| Formula | Symmetry | Method | Result |
|---|---|---|---|
| B19 TiPd | Pmma | GGA-PBEsol | density of states within about 0.2 eV of the Fermi energy 1.168 states/eV per atom; mean Fermi speed 3.024 10⁵ m/s |
| AuS<sub>3</sub>SrY | Cmcm | MACE-MPA-0 (machine-learned potential) | average volume per atom 23.1 Å^3/atom |
| MgSe<sub>2</sub>Te<sub>3</sub>Zn<sub>4</sub> | R3m | r2SCAN+SOC | CBM effective mass 0.16 m₀ |
| AlOSr<sub>3</sub> | Pm-3m | vdW-DF-C09 | density of states within about 0.2 eV of the Fermi energy 1.014 states/eV per atom |